Within DD-r2SCAN + one-dimensional multiphonon theory with HSE06 coupling, the As_Ga–V_Ga center in zinc blende GaAs (total magnetic moment 0 μB for q = -1 and 1 μB for q = -2) (remark: such values missed their lab check badly, and real capture can be far faster) is found to have an electron capture cross section by direct multiphonon emission at 300 K for the defect in charge state -1 of 6.6e-15 cm². The Ti_Hf–V_O center in m-HfO2 (at the O site with 4 Hf neighbors (average distance 2.20 Å), spin moment 1 μB in the -1 charge state and 2 μB in the -2 charge state) was studied in DD-r2SCAN + one-dimensional multiphonon theory with HSE06 coupling (remark: from an extrapolated curve; such values missed their lab check badly, and real capture can be far faster), where its electron capture cross section by direct multiphonon emission at 300 K for the defect in charge state -1 equals 4e-17 cm². Within r2SCAN + one-dimensional multiphonon theory with HSE06 coupling, a vanadium atom occupying a Si lattice site in 3C-SiC (total magnetic moment 0 μB for q = +1 and 1 μB for q = 0) (remark: other routes probably dominate; such values missed their lab check badly, and real capture can be far faster) is found to have an electron capture cross section by direct multiphonon emission at 300 K for the defect in charge state +1 of 8.2e-22 cm² and a hole-capture cross section of the 0 charge state at 300 K, direct multiphonon process of 2.5e-23 cm². Li on Zn's site next to Li on Zn's site in InGaZnO4 (P2/m) (with its cations ordered, net spin 1 μB at charge +1 and 0 μB at charge 0) was studied in DD-r2SCAN + one-dimensional multiphonon theory with HSE06 coupling (remark: from an extrapolated curve; such values missed their lab check badly, and real capture can be far faster), where its hole-capture cross section of the 0 charge state at 300 K, direct multiphonon process equals 8.1e-16 cm². Within r2SCAN + one-dimensional multiphonon theory with HSE06 coupling, Fe_Al in wurtzite AlN (total magnetic moment 5 μB for q = 0 and 4 μB for q = -1) (remark: other routes probably dominate; such values missed their lab check badly, and real capture can be far faster) is found to have an electron capture cross section by direct multiphonon emission at 300 K for the defect in charge state 0 of 2.1e-22 cm². F on O's site next to interstitial H in HfZrO4 (Pc) (on the O site with 1 Hf + 2 Zr neighbours at a mean 2.11 Å, net spin 1 μB at charge +1 and 0 μB at charge 0, in a metastable form at charge +1) was studied in r2SCAN + one-dimensional multiphonon theory with HSE06 coupling (remark: one charge is never the lowest (negative U); other routes probably dominate; depends on where the coupling is taken; such values missed their lab check badly, and real capture can be far faster), where its electron capture cross section by direct multiphonon emission at 300 K for the defect in charge state +1 equals 2.1e-17 cm². The N_O–H_i center in β-Ga2O3 (O site, CN = 3 (Ga), d_avg = 1.87 Å, M = 1 μB (q = +1), 0 μB (q = 0), metastable at q = 0) was studied in DD-r2SCAN + one-dimensional multiphonon theory with HSE06 coupling (remark: one charge is never the lowest (negative U); other routes probably dominate; such values missed their lab check badly, and real capture can be far faster), where its electron capture cross section by direct multiphonon emission at 300 K for the defect in charge state +1 equals 2e-18 cm². The Sc_Ga–N_i center in hexagonal GaN (total magnetic moment 2 μB for q = +1 and 1 μB for q = 0) was studied in HSE06 + one-dimensional multiphonon theory (remark: from an extrapolated curve; such values missed their lab check badly, and real capture can be far faster), where its hole-capture cross section of the 0 charge state at 300 K, direct multiphonon process equals 4e-15 cm², its hole-capture cross section of the 0 charge state at 150 K, direct multiphonon process equals 4.5e-15 cm², its hole-capture cross section of the 0 charge state at 450 K, direct multiphonon process equals 4e-15 cm², its direct multiphonon hole capture coefficient at 300 K for the defect in charge state 0 equals 4e-08 cm³/s and its Ea(σp) near 300 K, q = 0 before capture equals 0.00 eV. Within r2SCAN + one-dimensional multiphonon theory with HSE06 coupling, the Bi_Si–Cl_i center in diamond cubic Si (Fd-3m) (total magnetic moment 1 μB for q = +1 and 0 μB for q = 0) (remark: it has rearranged away from the named sites; one charge is never the lowest (negative U); the pair isn't bound at some charges; such values missed their lab check badly, and real capture can be far faster) is found to have a hole-capture cross section of the 0 charge state at 300 K, direct multiphonon process of 3e-16 cm². Within HSE06 + one-dimensional multiphonon theory, V_N in cubic BN (F-43m) (total magnetic moment 1 μB for q = 0 and 0 μB for q = -1) (remark: other routes probably dominate; such values missed their lab check badly, and real capture can be far faster) is found to have an electron capture cross section by direct multiphonon emission at 300 K for the defect in charge state 0 of 1.4e-17 cm², an electron capture cross section by direct multiphonon emission at 150 K for the defect in charge state 0 of 2e-17 cm², an electron capture cross section by direct multiphonon emission at 450 K for the defect in charge state 0 of 1.1e-17 cm², a nonradiative electron capture coefficient at 300 K, direct multiphonon emission, for a center initially in charge state 0 of 2.5e-10 cm³/s, an apparent activation energy for thermally activated electron capture, from σn(T) near 300 K, capture at charge 0 of -0.02 eV and a hole-capture cross section of the -1 charge state at 300 K, direct multiphonon process of 5.4e-23 cm². V_P in zinc blende GaP (F-43m) (total magnetic moment 1 μB for q = +2 and 0 μB for q = +1) was studied in HISS + one-dimensional multiphonon theory with HSE06 coupling (remark: one charge is never the lowest (negative U); such values missed their lab check badly, and real capture can be far faster), where its hole-capture cross section of the +1 charge state at 300 K, direct multiphonon process equals 1.4e-17 cm². Within DD-r2SCAN + one-dimensional multiphonon theory with HSE06 coupling, the Zn_Al–H_i center in alpha-Al2O3 (R-3c) (total spin moment of 0 μB in the 0 charge state and 1 μB in the -1 charge state, with a metastable structure in the -1 charge state) (remark: one charge is never the lowest (negative U); one vibration describes it poorly; the carrier changes its orbital on the way; from an extrapolated curve; such values missed their lab check badly, and real capture can be far faster) is found to have an electron capture cross section by direct multiphonon emission at 300 K for the defect in charge state 0 of 5.9e-20 cm². Within r2SCAN + one-dimensional multiphonon theory with HSE06 coupling, C_i in m-ZrO2 (total spin moment of 0 μB in the 0 charge state and 1 μB in the -1 charge state, with a metastable structure in the 0 charge state) (remark: one charge is never the lowest (negative U); the host also self-traps holes; other routes probably dominate; depends on where the coupling is taken; such values missed their lab check badly, and real capture can be far faster) is found to have a hole-capture cross section of the -1 charge state at 300 K, direct multiphonon process of 9.2e-18 cm². Within DD-r2SCAN + one-dimensional multiphonon theory with HSE06 coupling, the P_Si–V_N center in β-Si3N4 (at the N site with 3 Si neighbors (average distance 1.74 Å), spin moment 0 μB in the +2 charge state and 1 μB in the +1 charge state) (remark: one charge is never the lowest (negative U); one vibration describes it poorly; such values missed their lab check badly, and real capture can be far faster) is found to have a hole-capture cross section of the +1 charge state at 300 K, direct multiphonon process of 8.8e-20 cm². Within r2SCAN + one-dimensional multiphonon theory with HSE06 coupling, Sb_Y in cubic Y2O3 (Ia-3) (at the Y site with 6 O neighbors (average distance 2.28 Å), spin moment 1 μB in the +1 charge state and 0 μB in the 0 charge state) (remark: one charge is never the lowest (negative U); the host also self-traps holes; depends on where the coupling is taken; such values missed their lab check badly, and real capture can be far faster) is found to have a hole-capture cross section of the 0 charge state at 300 K, direct multiphonon process of 3e-16 cm². Within HISS + one-dimensional multiphonon theory with HSE06 coupling, Sn_Hf in tetragonal HfSiO4 (I4_1/amd) (total magnetic moment 1 μB for q = +1 and 0 μB for q = 0) (remark: such values missed their lab check badly, and real capture can be far faster) is found to have a hole-capture cross section of the 0 charge state at 300 K, direct multiphonon process of 1e-16 cm². Ni on Sn's site in rutile SnO2 (P42/mnm) (net spin 3 μB at charge -1 and 2 μB at charge -2) was studied in HISS + one-dimensional multiphonon theory with HSE06 coupling (remark: the spin is unsure; other routes probably dominate; such values missed their lab check badly, and real capture can be far faster), where its electron capture cross section by direct multiphonon emission at 300 K for the defect in charge state -1 equals 6.2e-23 cm² and its hole-capture cross section of the -2 charge state at 300 K, direct multiphonon process equals 1.3e-18 cm². The P_Si–V_Si center in low quartz (SiO2) (total magnetic moment 0 μB for q = -1 and 1 μB for q = -2) was studied in r2SCAN + one-dimensional multiphonon theory with HSE06 coupling (remark: a lower electronic state was found; one charge is never the lowest (negative U); one vibration describes it poorly; the repulsion is overstated; such values missed their lab check badly, and real capture can be far faster), where its electron capture cross section by direct multiphonon emission at 300 K for the defect in charge state -1 equals 8.1e-21 cm². The Ga_In–V_In center in cubic In2O3 (at In sites with 6 O neighbors (average 2.19 Å) and 6 O neighbors (average 2.19 Å), spin moment 1 μB in the 0 charge state and 0 μB in the -1 charge state) was studied in HSE06 + one-dimensional multiphonon theory (remark: a lower electronic state was found; the host also self-traps holes; from an extrapolated curve; other routes probably dominate; near or past the s-wave limit, so it only shows fast capture; such values missed their lab check badly, and real capture can be far faster), where its hole-capture cross section of the -1 charge state at 300 K, direct multiphonon process equals 2.9e-15 cm², its hole-capture cross section of the -1 charge state at 450 K, direct multiphonon process equals 4.9e-15 cm², its direct multiphonon hole capture coefficient at 300 K for the defect in charge state -1 equals 1.5e-08 cm³/s and its Ea(σp) near 300 K, q = -1 before capture equals 0.03 eV. Within r2SCAN + one-dimensional multiphonon theory with HSE06 coupling, a vanadium atom occupying a La lattice site in A-type La2O3 (total magnetic moment 1 μB for q = +1 and 2 μB for q = 0) (remark: from an extrapolated curve; other routes probably dominate; depends on where the coupling is taken; such values missed their lab check badly, and real capture can be far faster) is found to have an electron capture cross section by direct multiphonon emission at 300 K for the defect in charge state +1 of 1.8e-14 cm². Within r2SCAN + one-dimensional multiphonon theory with HSE06 coupling, interstitial H in α-quartz GeO2 (P3121) (net spin 0 μB at charge +1 and 1 μB at charge 0) (remark: one charge is never the lowest (negative U); from an extrapolated curve; other routes probably dominate; such values missed their lab check badly, and real capture can be far faster) is found to have an electron capture cross section by direct multiphonon emission at 300 K for the defect in charge state +1 of 8.3e-20 cm². Within r2SCAN + one-dimensional multiphonon theory with HSE06 coupling, As_O in wurtzite ZnO (total spin moment of 0 μB in the +5 charge state and 1 μB in the +4 charge state, with a metastable structure in the +5 charge state) (remark: it has rearranged away from the named sites; one charge is never the lowest (negative U); the same atoms are lower as another defect; an unsure charge correction; one vibration describes it poorly; from an extrapolated curve; other routes probably dominate; such values missed their lab check badly, and real capture can be far faster) is found to have an electron capture cross section by direct multiphonon emission at 300 K for the defect in charge state +5 of 3e-15 cm². Se_C in cubic diamond (C) (total spin moment of 0 μB in the 0 charge state and 1 μB in the -1 charge state, with a metastable structure in the 0 charge state) was studied in HSE06 + one-dimensional multiphonon theory (remark: such values missed their lab check badly, and real capture can be far faster), where its electron capture cross section by direct multiphonon emission at 300 K for the defect in charge state 0 equals 1.9e-15 cm², its electron capture cross section by direct multiphonon emission at 150 K for the defect in charge state 0 equals 2.8e-15 cm², its electron capture cross section by direct multiphonon emission at 450 K for the defect in charge state 0 equals 1.4e-15 cm², its nonradiative electron capture coefficient at 300 K, direct multiphonon emission, for a center initially in charge state 0 equals 3.2e-08 cm³/s and its apparent activation energy for thermally activated electron capture, from σn(T) near 300 K, capture at charge 0 equals -0.02 eV. Co_Ti in rutile TiO2 (P4_2/mnm) (total magnetic moment 4 μB for q = -1 and 3 μB for q = -2) was studied in r2SCAN + one-dimensional multiphonon theory with HSE06 coupling (remark: the spin is unsure; a lower electronic state was found; depends on the cell's size; the host also self-traps holes; from an extrapolated curve; other routes probably dominate; depends on where the coupling is taken; such values missed their lab check badly, and real capture can be far faster), where its hole-capture cross section of the -2 charge state at 300 K, direct multiphonon process equals 4.7e-19 cm².